Calculations on an O atom (bonded to 2 In and 1 Ga; 3.71 Å from the defect) at interstitial H (charge -1; as H on metal; nearest metals Zn at 1.7 Å, In at 1.8 Å, In at 2.6 Å, In at 3.3 Å and Ga at 3.7 Å) in a-InGaZnO (In:Ga:Zn = 3:2:1) with HSE06 on r2SCAN geometries (remark: such values missed their lab check; a learned potential made the glass; usually not the lowest form at this charge) yield a ¹⁷O QCC (C_Q) of 6.08 MHz. Calculations on an N atom (in H3N2; bonded to 2 H and N; accepting an H bond from O, donating an H bond to O) of the adsorbed product of the step OH* + N2H4 → NHNH2* + H2O on hydroxylated β-Ga$_{2}$O$_{3}$(010) surface with 5.8 terminal and 5.8 bridging OH groups per nm² (coverage 0.73 per nm²) with r2SCAN ΔSCF on r2SCAN+rVV10 geometries (remark: not checked against measurements; the product may have lower forms) yield a chemical shift ΔE$_{b}$ of the nitrogen 1s binding energy relative to nitrogen bonded to 2 hydrogen atoms and to nitrogen in N$_{2}$H$_{4}$ vapour of -1.25 eV, an initial-state contribution to the N 1s core-level shift relative to N bonded to 2 H and N in gas-phase N$_{2}$H$_{4}$ of 0.47 eV and a N 1s final-state shift vs. N with 2 H and one N as nearest neighbors in N$_{2}$H$_{4}$ vapor of -1.72 eV. Calculations on vacancy-assisted Rh migration in zirconium carbide (space group Fm$\bar{3}$m) (on Zr's site, paired with a vacancy of Zr) with PBEsol on r2SCAN geometries (remark: not checked against measurements; a lower path may be missing; activation energies built on it missed their lab check) yield a 3D migration barrier of 6.09 eV and an energy of the highest solute–vacancy exchange transition state above the lowest-energy solute–vacancy pair of 5.74 eV. With rev-vdW-DF2, we obtain for the reaction MoCp(CO)2(NO)* → MoCp(CO)2* + NO* on Mo(321) precovered with 1.8 (Cp) per nm² (1.67 nm² cell) (remark: this method missed its lab check on clean surfaces' barriers; an adsorbed state may be short-lived; the saddle has no imaginary mode on a rigid slab) an intrinsic activation energy of the surface step, from the adsorbed reactant of 1.02 eV. With DD-r2SCAN, we obtain for a substitutional Sc impurity at the La site in A-lanthanum oxide (net spin 1 μB at charge +1 and 0 μB at charge 0) (remark: such values missed their lab check) a vertical luminescence energy for conduction-band electron capture, initial defect charge +1 of 3.79 eV and an optical ionization energy (vertical) for electron detrapping from charge 0 of 5.95 eV. Calculations on the O self-interstitial in monoclinic zirconia (net spin 1 μB at charge -1 and 0 μB at charge -2) with DD-r2SCAN (remark: one charge is never the lowest (negative U); the host also self-traps holes; such barriers missed their lab check, and real ones can be far lower) yield a Marcus activation energy for hole capture by the defect in charge state -2 of 0.07 eV. With LAK with a full core hole on r2SCAN geometries, we obtain for an O atom (neighbours Ga at 1.93 Å (which has 5 O), Ga at 1.96 Å (4 O), In at 2.10 Å (6 O), In at 2.28 Å (6 O); 3.58 Å from the defect) at an O vacancy (charge +2; the missing O was bonded to 3 Ga; nearest metals Ga at 1.6 Å, Ga at 2.4 Å, Ga at 3.1 Å, In at 3.3 Å and Ga at 3.6 Å) in amorphous indium-gallium oxide (1:5 In:Ga) (1 eV broadening, energy scale calibrated to ZnO's measured peak) (remark: such values missed their lab check; a learned potential made the glass; includes a lasting rearrangement of the glass) a X-ray absorption onset E$_{onset}$ at the O K edge (0.25 Mb criterion) of 532.54 eV, an intensity-weighted mean energy of the O K-edge absorption (528–548 eV) of 538.69 eV, an O K-edge XAS peak position (1st of 4 peaks) of 534.4 eV, a position of the 2nd of 4 oxygen K-edge absorption peaks of 536.5 eV, an oxygen K-edge NEXAFS peak position (3rd peak out of 4) of 540.5 eV and an E$_{peak}$ (O K-edge XAS, peak 4 of 4) of 546.4 eV. With r2SCAN+rVV10//rev-vdW-DF2, we obtain for the reaction SiH$_{4}$* + F* -> SiH$_{3}$* + HF* on silicon-terminated Mo$_{3}$Si(110) precovered with 17.7 F/nm² (1.35 nm² cell) (remark: the same calculation in rev-vdW-DF2 missed its lab check on clean surfaces' barriers; the surface itself rearranges; the layer rearranges into a higher form than its reference, and a lower one may exist; only an estimate, as no saddle converged; it binds differently on the clean surface) an E$_{TS}$(covered) − E$_{TS}$(clean), both relative to the gas phase of 3.37 eV. Calculations on an interstitial Ag atom in YAG (YAG) (space group Ia$\bar{3}$d) with r2SCAN (remark: the guest may have taken a host atom's site) yield a closest silver–oxygen distance, charge state -1 of 2.36 angstrom. With r2SCAN, we obtain for an interstitial H atom next to a substitutional Ti impurity at the Si site in 4H-silicon carbide (space group P6$_{3}$mc) (4H polytype, charge +1, on the Si site with 4 C at 1.88 to 1.89 Å, atom: C with 1 H at 1.08 Å and 3 Si at 1.87 Å, 1.1 Å from the defect) a ground-state Bader charge of C of -1.93 e and a defect-induced change in the Bader charge on carbon of 0.80 e. With ωB97M-V//ωB97X-D3(BJ), we obtain for the reactant complex of the gas-phase abstraction MoH2Cp2 + F → MoHCp2 + HF (doublet) (remark: not checked against measurements) a H$_{rel}$ (298 K, separated reactants as zero) of -236.2 kJ mol⁻¹. Calculations on the band of the symmetric N-H stretch of weakly hydrogen-bonded NH2 bonded to Ga (one mode per cell) at the reacting site after the step N-H* + HfCl4 → N-HfCl3* + HCl on GaN(10-10), with one NH2 on each top Ga and one H on each top N (1.0 nm² cell) with r2SCAN+rVV10 (remark: the product may have lower forms; rough for a hydrogen-bonded group) yield a Morse-corrected vibrational frequency of 3286 cm-1. With rev-vdW-DF2, we obtain for adsorbed SiHI$_{2}$ on NiSi(111) (mixed Ni/Si termination, CH$_{2}$CHCH$_{2}$ precoverage 1.7 nm⁻²) (1.16 nm² cell) (remark: an adsorbed state may be short-lived) a minimum bond length from adsorbed-species silicon to surface nickel of 2.24 angstrom, a shortest Si_ads–Si_surf distance of 2.92 angstrom, a minimum bond length from adsorbed-species iodine to surface silicon of 3.13 angstrom, a longest intra-adsorbate I-Si bond length of 2.62 angstrom and a Si–H bond length in the adsorbate of 1.50 angstrom. With HSE06, we obtain for an interstitial H atom next to a substitutional Si impurity at the Al site in sapphire (alumina) (net spin 1 μB at charge -1 and 0 μB at charge -2, in a metastable form at charge -1) (remark: it has rearranged away from the named sites; such values missed their lab check) a photoluminescence linewidth at 0 K for recombination of a valence-band hole with the defect in charge state -2 of 0.87 eV. Calculations on an O atom (bonded to 3 In and 1 Ga at 1.83 to 2.48 Å) in a-InGaZnO (In:Ga:Zn = 1:4:1) (defect-free, quenched sample 4) with LAK on r2SCAN geometries (remark: such values missed their lab check; a learned potential made the glass) yield a ¹⁷O QCC (C_Q) of -2.47 MHz. With PBEsol ΔSCF on r2SCAN+rVV10 geometries, we obtain for a surface Co atom (bonded to 9 Co, and to Co of the adsorbate; level with the adsorbate-free surface's top heavy atom; one of 3 alike) beside the adsorbed product of the step Co(C5H5)(CO)* → Co(C5H5)* + CO* (earlier: CoCp(CO)2 dissociates at its bond to CO) on bare Co(0001) (coverage 1.19 per nm²) (remark: its lab check passed, but had no case like this; its calibration, in a metal, may not carry over; the product may have lower forms; about the mean of a spin-split line) a Co 2p3/2 binding energy (referenced to the Fermi level, calibrated to one measured line) of 778.34 eV. With HSE06 on r2SCAN geometries, we obtain for an O atom (bonded to 2 Ga and 2 Zn; 2.88 Å from the defect) at an O vacancy (charge 0; the missing O was bonded to 2 Ga and 1 Zn; nearest metals Ga at 1.5 Å, Ga at 1.7 Å, Zn at 2.5 Å, Ga at 3.5 Å and Ga at 3.8 Å) in amorphous Ga-Zn oxide (Ga:Zn = 1:1) (remark: such values missed their lab check; a learned potential made the glass) a ¹⁷O QCC (C_Q) of 2.77 MHz. Calculations on interstitial Pt in Ga3AlP4 (space group P-43m) (an ordered alloy) with r2SCAN with HSE06 band edges (remark: a lower state may be missing) yield a minimum stable charge q$_{min}$ of 0.00 e. With binary-encounter-Bethe (BEB) theory on G0W0 levels//ωB97X-D3(BJ), we obtain for gaseous RuCl2(CO)2 (name: dicarbonyldichlororuthenium) (remark: not checked against measurements) a total electron-impact ionization cross section at 70 eV of 17.9 Å², a total electron-impact ionization cross section at 100 eV of 17.6 Å², a total electron-impact ionization cross section at 200 eV of 14.3 Å², a total electron-impact ionization cross section at 500 eV of 8.59 Å² and a total electron-impact ionization cross section at 1000 eV of 5.25 Å². Calculations on one Ta atom adsorbed on 4% biaxially tensile-strained free-standing pristine monolayer h-BN with r2SCAN+rVV10 (remark: this method missed its lab check) yield a binding energy at the most stable site, relative to the free atom (positive = bound) of 1.12 eV, a penetration transition-state energy vs. free atom of 1.82 eV, an adsorption energy at the most stable site relative to bulk Ta, negative if more stable than the bulk of 7.18 eV and a saddle-point energy for Ta permeation through the sheet, relative to bulk Ta of 10.13 eV. With rev-vdW-DF2, we obtain for the band of the C-O stretch of CO bonded to three Ir (one mode per cell) at the reacting site after the step CoCp(CO)2 → Co(C5H5)(CO)* + CO* on clean (111) surface of iridium (1.0 nm² cell) (remark: such values missed their lab check in r2SCAN+rVV10; the product may have lower forms) a harm. freq. of 1680 cm-1. With ωB97M-V//ωB97X-D3(BJ), we obtain for the gas-phase dissociation InCl2(iPr-amd)⁻ → InCl(iPr-amd)⁻ + Cl (iPr-amd: N,N'-diisopropylacetamidinato) (remark: not checked against measurements) a dissociation energy (T = 0 K) of 2.93 eV. Calculations on F on O's site next to Mg on Hf's site in HfO2 (space group Pca21) (charge 0, spin 1/2, on the O site with 3 Hf at a mean 2.10 Å, about C1 symmetry, nucleus: Hf with 7 O at 2.02 to 2.24 Å, 2.24 Å from the atom with the most spin) with HSE06 (remark: this charge is never the stable one; the electron may be partly the host's own) yield a site spin magnetisation (Voronoi-cell integration) of -0.010 electrons, a spin-up minus spin-down p occupation in the atom's PAW sphere of -0.001 electrons and a d-orbital spin population in the atom's PAW sphere of -0.010 electrons. With r2SCAN with HSE06 band edges, we obtain for a substitutional I impurity at the Sb site in Al$_{8}$SbAs$_{7}$ (space group F$\bar{4}$3m) (an ordered alloy) a ZPL (h⁺ capture at q = 0) of 1.29 eV, a structural relaxation energy after a defect of charge 0 captures a hole of 0.25 eV, a ⟨ħω⟩ (h⁺ capture, initial q = 0) of 36 meV, a classical nonradiative hole-trapping barrier (defect charge 0 before capture) of 1.09 eV and a photoluminescence linewidth at 300 K for recombination of a valence-band hole with the defect in charge state 0 of 0.29 eV.